Simulation summary

Se (P3121), Br substituting for Se, 1 in 27 | SevenNet-0+D3(BJ) (machine-learned potential) | substitution energy: -0.36 eV
MgZnO2 (Pmma), substitutional manganese impurity at the zinc site, substitution level 1/8 | PBE+D3(BJ) (remark: doubtful) | substitution energy: 0.30 eV
InGaN2 (P3m1), substitutional zinc impurity at the indium site, substitution level 1/9 | LAK (remark: doubtful: it includes the strain energy of another functional's geometry) | substitution energy: 1.18 eV
InGaAsSb (P3m1), substitutional silicon impurity at the gallium site, substitution level 1/9 | PBEsol | substitution energy: 1.14 eV
GaAl3B2N6 (Cm), substitutional lead impurity at the aluminum site (site 3 of 3), substitution level 1/9 | r2SCAN (remark: doubtful: it includes the strain energy of another functional's geometry) | substitution energy: 8.06 eV
glaserite-type K3NaSe2O8 (P-3m1), Nb substituting for Se, 1 in 6 | PBEsol | substitution energy: -3.41 eV
Ca4GeN4 (P2_1/c), substitutional aluminum impurity at the germanium site, substitution level 1/4 | PBEsol | substitution energy: -0.09 eV
tetragonal LaNbO4, substitutional titanium impurity at the niobium site, substitution level 1/4 | SevenNet-l3i5 (machine-learned potential) | substitution energy: 0.77 eV
Li4Zn4As3P (P-43m), substitutional cadmium impurity at the zinc site, substitution level 1/8 | PET-MAD-S 1.6 (machine-learned potential) | substitution energy: 0.32 eV
ZnCdTe2 (P-4m2), Hg substituting for Zn, 1 in 8 | PET-OMAD-S (machine-learned potential) | substitution energy: 0.52 eV
Sn2SeTe (R-3m), substitutional indium impurity at the tin site, substitution level 1/14 | PET-OMat-S (machine-learned potential) | substitution energy: -0.05 eV
Sc3YAl2N6 (C2), substitutional tin impurity at the aluminum site (6-fold site), substitution level 1/6 | PBE | substitution energy: 3.29 eV
TaNbN2 (Cmc2_1), substitutional titanium impurity at the tantalum site, substitution level 1/8 | r2SCAN | substitution energy: -0.47 eV
211 MAX phase V2AlC, substitutional gallium impurity at the aluminum site, substitution level 1/8 | SCAN (remark: doubtful: it includes the strain energy of another functional's geometry) | substitution energy: -0.01 eV
TiSn3S7Se (Cm), substitutional bismuth impurity at the tin site (next to 6 S), substitution level 1/6 | LDA (remark: doubtful: it includes the strain energy of another functional's geometry) | substitution energy: 1.01 eV
SnGe3Si2N8 (Pm), substitutional vanadium impurity at the germanium site (site 1 of 3), substitution level 1/6 | PET-OMat-S (machine-learned potential) | substitution energy: -0.92 eV
vacancy-ordered double perovskite Cs2PbCl6 (Fm-3m), substitutional gallium impurity at the lead site, substitution level 1/4 | PET-OMat-S+D3(BJ) (machine-learned potential) | substitution energy: -0.08 eV
willemite-II Si3N4 (I-43d), Ge substituting for Si, 1 in 12 | rSCAN (remark: doubtful: it includes the strain energy of another functional's geometry) | substitution energy: 2.62 eV
CdI2-type MgBr2, substitutional selenium impurity at the bromine site, doped at 1 in 18, biaxially strained by -0.5% in the (0001) plane | PBE+D3(BJ) | substitution energy: 2.79 eV
GeSi2 (P3m1), substitutional arsenic impurity at the silicon site (next to 4 Si), substitution level 1/36 | PBE (remark: doubtful: it includes the strain energy of another functional's geometry) | substitution energy: 0.53 eV
TiGe3Si2N8 (Pm), substitutional carbon impurity at the nitrogen site (site 2 of 8), substitution level 1/24 | PBE+rVV10L (remark: doubtful: it includes the strain energy of another functional's geometry) | substitution energy: 3.36 eV
Sn2GeSi (P3m1), P substituting for Si (next to 1 Ge and 3 Sn), 1 in 8 | r2SCAN | substitution energy: 0.02 eV
Mo2S3Se (P-3m1), substitutional phosphorus impurity at the sulfur site (site 1 of 3), substitution level 1/18 | PBE+D3(BJ) | substitution energy: 1.74 eV
Sr2RuSnO6 (I4/m), substitutional vanadium impurity at the ruthenium site, substitution level 1/4 | r2SCAN (remark: doubtful: it includes the strain energy of another functional's geometry) | substitution energy: -4.76 eV